First-principles data

Calculations on TaNi6Al in P4/mmm with PBEsol yield an electronic DOS in a window of about ±0.2 eV centered on the Fermi energy of 0.172 states/eV per atom, a modulus of rigidity (Hill average) of 117.2 GPa, an E_Hill of 299.2 GPa, an elastic modulus C11 of 337.9 GPa, an elastic modulus C12 of 166.2 GPa and an elastic modulus C13 of 170.2 GPa. Calculations on tetragonal Ru2WMg in #123 with WC yield an electronic DOS in a window of about ±0.2 eV centered on the Fermi energy of 0.378 states/eV per atom and a mean Fermi velocity ⟨vF⟩ of 4.167 10⁵ m/s. Calculations on tetragonal GaAuBa4 in #123 with HSE06 (remark: doubtful) yield an electronic DOS in a window of about ±0.2 eV centered on the Fermi energy of 0.877 states/eV per atom. With HSE06, we obtain for CdCu2Zn4 in I4/mmm (remark: doubtful: the k-mesh, or the interpolation on it, may be too coarse) an electronic DOS in a window of about ±0.2 eV centered on the Fermi energy of 0.223 states/eV per atom. Calculations on tetragonal CdCaSi in #129 (with the lattice vectors of CaMgSi) with vdW-DF3-opt1 yield an electronic DOS in a window of about ±0.2 eV centered on the Fermi energy of 0.215 states/eV per atom. With optB88-vdW, we obtain for tetragonal InMg2 in #139 (remark: doubtful) an electronic DOS in a window of about ±0.2 eV centered on the Fermi energy of 0.388 states/eV per atom. With optB86b-vdW, we obtain for TaW2CN2 in Cm an electronic DOS in a window of about ±0.2 eV centered on the Fermi energy of 0.311 states/eV per atom. With HSE06, we obtain for monoclinic GaInAgMg in #8 an electronic DOS in a window of about ±0.2 eV centered on the Fermi energy of 0.225 states/eV per atom and a mean Fermi velocity ⟨vF⟩ of 11.62 10⁵ m/s. With PBEsol, we obtain for tetragonal Ir2LaB2N in #139 an electronic DOS in a window of about ±0.2 eV centered on the Fermi energy of 0.191 states/eV per atom, a modulus of rigidity (Hill average) of 100.1 GPa, an E_Hill of 264.3 GPa, an elastic modulus C11 of 354.2 GPa, an elastic modulus C12 of 188.8 GPa and an elastic modulus C13 of 189.9 GPa. Calculations on rhombohedral NbBSe in #166 with rev-vdW-DF2 yield an electronic DOS in a window of about ±0.2 eV centered on the Fermi energy of 0.237 states/eV per atom. Calculations on cubic NiSc in #221 with PBEsol yield an electronic DOS in a window of about ±0.2 eV centered on the Fermi energy of 0.640 states/eV per atom, a mean Fermi velocity ⟨vF⟩ of 6.203 10⁵ m/s, a polarization-averaged intraband plasma energy of 6.462 eV and a bulk resistivity × MFP, directional mean of 7.131 10⁻¹⁶ Ω m². With PBEsol, we obtain for L12 titanium trialuminide in #221 (+1.5% shear deformation between [110] and [001]) an electronic DOS in a window of about ±0.2 eV centered on the Fermi energy of 0.591 states/eV per atom, a mean Fermi velocity ⟨vF⟩ of 5.187 10⁵ m/s, a total energy per atom referenced to zero strain of 0.908 meV atom⁻¹ and a stress in shear of 1.270 GPa. With optB88-vdW, we obtain for RuSn2 in I4/mcm an electronic DOS in a window of about ±0.2 eV centered on the Fermi energy of 0.655 states/eV per atom. With SG4, we obtain for hexagonal Sc2TeSe in #187 (uniaxial [0001] strain of +4.5%, laterally clamped) an electronic DOS in a window of about ±0.2 eV centered on the Fermi energy of 0.876 states/eV per atom, a mean Fermi velocity ⟨vF⟩ of 2.907 10⁵ m/s, a total energy per atom referenced to zero strain of 17.71 meV atom⁻¹ and a σ (uniaxial, tension positive) of 5.290 GPa. With SCAN+rVV10, we obtain for orthorhombic FeNb5 in #65 (with the lattice vectors of V5Fe) an electronic DOS in a window of about ±0.2 eV centered on the Fermi energy of 0.543 states/eV per atom. With r²SCAN-L, we obtain for Ta2WAl in Fm-3m an electronic DOS in a window of about ±0.2 eV centered on the Fermi energy of 1.136 states/eV per atom and a mean Fermi velocity ⟨vF⟩ of 2.529 10⁵ m/s. With PBEsol, we obtain for V6IrGe in Pm-3 an electronic DOS in a window of about ±0.2 eV centered on the Fermi energy of 1.058 states/eV per atom, a modulus of rigidity (Hill average) of 108.3 GPa, an E_Hill of 280.2 GPa, an elastic modulus C11 of 397.3 GPa, an elastic modulus C12 of 140.5 GPa and an elastic modulus C44 of 96.67 GPa. Calculations on cubic RhNa2 in #225 (4 GPa) with TASK (remark: doubtful: the run may have ended in a false, metastable or unconverged electronic or spin state) yield an electronic DOS in a window of about ±0.2 eV centered on the Fermi energy of 1.381 states/eV per atom, a mean Fermi velocity ⟨vF⟩ of 1.739 10⁵ m/s, a DOS spin polarization near EF of -50.97 % and a largest local magnetic moment (spin contribution) of 0.287 Bohr magnetons. With r2SCAN, we obtain for monoclinic Nb3Ta in #10 an electronic DOS in a window of about ±0.2 eV centered on the Fermi energy of 1.409 states/eV per atom, a mean Fermi velocity ⟨vF⟩ of 4.242 10⁵ m/s, a polarization-averaged intraband plasma energy of 8.021 eV and a bulk resistivity × MFP, directional mean of 4.640 10⁻¹⁶ Ω m². Calculations on hexagonal Hf2CSb in #194 with HISS yield an electronic DOS in a window of about ±0.2 eV centered on the Fermi energy of 0.361 states/eV per atom. With WC+SOC, we obtain for tetragonal PdPtSc2 in #123 an electronic DOS in a window of about ±0.2 eV centered on the Fermi energy of 0.631 states/eV per atom and a mean Fermi velocity ⟨vF⟩ of 5.897 10⁵ m/s. With LDA+SOC, we obtain for tetragonal cobalt distannide in #140 ([100] axis strained uniaxially by -1.2%) an electronic DOS in a window of about ±0.2 eV centered on the Fermi energy of 0.508 states/eV per atom. Calculations on monoclinic Mo3TaNb2 in #10 with LAK yield an electronic DOS in a window of about ±0.2 eV centered on the Fermi energy of 0.670 states/eV per atom. Calculations on ZrGeSb in P4/nmm with r²SCAN+SOC yield an electronic DOS in a window of about ±0.2 eV centered on the Fermi energy of 0.329 states/eV per atom. With r2SCAN, we obtain for ZrV2C2 in Immm an electronic DOS in a window of about ±0.2 eV centered on the Fermi energy of 0.365 states/eV per atom. With HSE06, we obtain for Nb2TaVC2 in Cm an electronic DOS in a window of about ±0.2 eV centered on the Fermi energy of 0.229 states/eV per atom. Calculations on hexagonal Ru7Mo in #187 with optB86b-vdW yield an electronic DOS in a window of about ±0.2 eV centered on the Fermi energy of 0.889 states/eV per atom. With PBEsol, we obtain for Mg3Nb2 in R-3m an electronic DOS in a window of about ±0.2 eV centered on the Fermi energy of 0.776 states/eV per atom. With r²SCAN+rVV10, we obtain for trigonal Al2LaSi2 in #164 an electronic DOS in a window of about ±0.2 eV centered on the Fermi energy of 0.361 states/eV per atom. Calculations on Mg2EuAs2 in P-3m1 (-1% biaxial strain in the (0001) plane) with PBEsol yield an electronic DOS in a window of about ±0.2 eV centered on the Fermi energy of 1.068 states/eV per atom, a DOS spin polarization near EF of 98.64 %, a largest local magnetic moment (spin contribution) of 6.813 Bohr magnetons, a total energy per atom referenced to zero strain of 1.800 meV atom⁻¹ and an average in-plane stress (σxx + σyy)/2 (tensile > 0) of -1.242 GPa. Calculations on tetragonal Rh2LaB2C in #139 (with the lattice vectors of LaRh2B2N) with r2SCAN yield an electronic DOS in a window of about ±0.2 eV centered on the Fermi energy of 0.336 states/eV per atom. Calculations on tetragonal AuPd2Zr in #139 (10 GPa) with WC yield an electronic DOS in a window of about ±0.2 eV centered on the Fermi energy of 0.317 states/eV per atom and a mean Fermi velocity ⟨vF⟩ of 6.005 10⁵ m/s.